DFT results

Task: estimate the r2SCAN meta-GGA result for PtCoO2 (platinum cobalt oxide) (R-3m, no. 166) (delafossite structure, loaded in tension along [10-10] with transverse and shear stresses relaxed).
Answer: [-12-10] lateral strain at a longitudinal tensile strain of 15% -3.1 %, [-12-10] lateral strain at a longitudinal tensile strain of 17.5% -3.4 %, [-12-10] lateral strain at a longitudinal tensile strain of 20% -3.6 %, [-12-10] lateral strain at a longitudinal tensile strain of 22.5% -3.8 % and [-12-10] lateral strain at a longitudinal tensile strain of 25% -3.9 %

Task: estimate the r2SCAN meta-GGA result for SnCu3 (Pmmn, no. 59) (D0a, cell axes b < c < a, [100] uniaxial tensile loading, transverse and shear stresses relaxed).
Answer: lateral strain ε_lat normal to the plane containing the load axis and [010] at 1% longitudinal tensile strain -0.4 %, lateral strain ε_lat normal to the plane containing the load axis and [010] at 2.5% longitudinal tensile strain -1.0 %, lateral strain ε_lat normal to the plane containing the load axis and [010] at 5% longitudinal tensile strain -2.0 %, lateral strain ε_lat normal to the plane containing the load axis and [010] at 7.5% longitudinal tensile strain -3.0 %, lateral strain ε_lat normal to the plane containing the load axis and [010] at 8.8% longitudinal tensile strain -3.4 % and lateral strain ε_lat normal to the plane containing the load axis and [010] at 10% longitudinal tensile strain -4.2 %

Task: estimate the r2SCAN meta-GGA result for SiO2 (silica) (P41212, no. 92) (low cristobalite, [110] uniaxial tensile loading, transverse and shear stresses relaxed) (remark: past the first instability in r2SCAN).
Answer: lateral strain ε_lat normal to the plane containing the load axis and [001] at 14.7% longitudinal tensile strain 1.6 %

Q: What does r2SCAN meta-GGA give for CoAl (cobalt aluminide) (Pm-3m, no. 221) (relaxed [111] tensile loading at a fixed hydrostatic pressure of 8 GPa, with the pressurized crystal as the stress and strain reference) (remark: run without spin, though a magnetic state lies lower at the highest stress)?
A: The [1-10] lateral strain at a longitudinal tensile strain of 30% is -5.7 % and the [1-10] lateral strain at a longitudinal tensile strain of 32.5% is -6.2 %.

Task: estimate the r2SCAN meta-GGA result for InP (indium phosphide) (P63mc, no. 186) (wurtzite phase, under uniaxial tensile stress in the [2-1-10] direction).
Answer: lateral strain ε_lat normal to the plane containing the load axis and [0001] at 15% longitudinal tensile strain -6.2 %, lateral strain ε_lat normal to the plane containing the load axis and [0001] at 17.5% longitudinal tensile strain -7.4 %, lateral strain ε_lat normal to the plane containing the load axis and [0001] at 20% longitudinal tensile strain -8.8 %, lateral strain ε_lat normal to the plane containing the load axis and [0001] at 22.5% longitudinal tensile strain -10.2 %, lateral strain ε_lat normal to the plane containing the load axis and [0001] at 25% longitudinal tensile strain -11.8 % and lateral strain ε_lat normal to the plane containing the load axis and [0001] at 27.5% longitudinal tensile strain -13.8 %

Q: What does r2SCAN meta-GGA give for BN (boron nitride) (P63mc, no. 186) (wurtzite phase, under uniaxial tensile stress in the [0001] direction)?
A: The lateral strain ε_lat normal to the plane containing the load axis and [2-1-10] at 1% longitudinal tensile strain is 0.0 %, the lateral strain ε_lat normal to the plane containing the load axis and [2-1-10] at 2.5% longitudinal tensile strain is -0.1 %, the lateral strain ε_lat normal to the plane containing the load axis and [2-1-10] at 5% longitudinal tensile strain is -0.2 %, the lateral strain ε_lat normal to the plane containing the load axis and [2-1-10] at 7.5% longitudinal tensile strain is -0.4 %, the lateral strain ε_lat normal to the plane containing the load axis and [2-1-10] at 8.8% longitudinal tensile strain is -0.4 % and the lateral strain ε_lat normal to the plane containing the load axis and [2-1-10] at 10% longitudinal tensile strain is -0.5 %.

Q: What does r2SCAN meta-GGA give for IrO2 (P42/mnm) (rutile-type structure, in tension along [001], other stresses relaxed) (remark: run without spin, though a magnetic state lies lower at the highest stress)?
A: The [100] lateral strain at a longitudinal tensile strain of 1% is -0.3 %, the [100] lateral strain at a longitudinal tensile strain of 2.5% is -0.8 %, the [100] lateral strain at a longitudinal tensile strain of 5% is -1.4 %, the [100] lateral strain at a longitudinal tensile strain of 7.5% is -2.0 %, the [100] lateral strain at a longitudinal tensile strain of 10% is -2.4 % and the [100] lateral strain at a longitudinal tensile strain of 12.5% is -2.8 %.

Q: What does r2SCAN meta-GGA give for Nb (niobium) (Im-3m, no. 229) (tensile axis ∥ [111], all other σ_ij = 0)?
A: The lateral strain ε_lat normal to the plane containing the load axis and [1-10] at 1% longitudinal tensile strain is -0.5 %, the lateral strain ε_lat normal to the plane containing the load axis and [1-10] at 2.5% longitudinal tensile strain is -1.1 %, the lateral strain ε_lat normal to the plane containing the load axis and [1-10] at 3.8% longitudinal tensile strain is -1.7 %, the lateral strain ε_lat normal to the plane containing the load axis and [1-10] at 4.4% longitudinal tensile strain is -1.9 %, the lateral strain ε_lat normal to the plane containing the load axis and [1-10] at 5% longitudinal tensile strain is -2.2 % and the lateral strain ε_lat normal to the plane containing the load axis and [1-10] at 7.5% longitudinal tensile strain is -3.2 %.

Q: What does r2SCAN meta-GGA give for CaO (calcium oxide) (Fm-3m, no. 225) (tensile axis ∥ [111], all other σ_ij = 0) (remark: past the first instability in r2SCAN)?
A: The lateral strain ε_lat normal to the plane containing the load axis and [1-10] at 50% longitudinal tensile strain is 3.6 %.

Q: What does r2SCAN meta-GGA give for VC (vanadium carbide) (Fm-3m, no. 225) (tensile axis ∥ [100], all other σ_ij = 0) (remark: past the first instability in r2SCAN)?
A: The [010] lateral strain at a longitudinal tensile strain of 5% is -0.8 %, the [010] lateral strain at a longitudinal tensile strain of 7.5% is -1.2 %, the [010] lateral strain at a longitudinal tensile strain of 10% is -1.5 %, the [010] lateral strain at a longitudinal tensile strain of 12.5% is -1.8 %, the [010] lateral strain at a longitudinal tensile strain of 15% is -2.1 % and the [010] lateral strain at a longitudinal tensile strain of 17.5% is -2.4 %.

Task: estimate the r2SCAN meta-GGA result for NbAl3 (niobium trialuminide) (I4/mmm, no. 139) (tI8 D0₂₂, stretched along [001] under uniaxial stress).
Answer: lateral strain ε_lat normal to the plane containing the load axis and [100] at 1% longitudinal tensile strain -0.1 %, lateral strain ε_lat normal to the plane containing the load axis and [100] at 2.5% longitudinal tensile strain -0.3 %, lateral strain ε_lat normal to the plane containing the load axis and [100] at 5% longitudinal tensile strain -0.5 %, lateral strain ε_lat normal to the plane containing the load axis and [100] at 7.5% longitudinal tensile strain -0.7 %, lateral strain ε_lat normal to the plane containing the load axis and [100] at 10% longitudinal tensile strain -0.9 % and lateral strain ε_lat normal to the plane containing the load axis and [100] at 12.5% longitudinal tensile strain -1.0 %

Q: What does r2SCAN meta-GGA give for PtSi (platinum silicide) (Pnma, no. 62) (MnP-type, b < a < c, uniaxial tension along [010], all other stress components relaxed) (remark: in r2SCAN the structure is unstable, or nearly so, even before it's strained)?
A: The [100] lateral strain at a longitudinal tensile strain of 1% is -0.3 %, the [100] lateral strain at a longitudinal tensile strain of 2.5% is -0.7 %, the [100] lateral strain at a longitudinal tensile strain of 5% is -1.3 %, the [100] lateral strain at a longitudinal tensile strain of 7.5% is -1.7 %, the [100] lateral strain at a longitudinal tensile strain of 10% is -2.0 % and the [100] lateral strain at a longitudinal tensile strain of 12.5% is -2.1 %.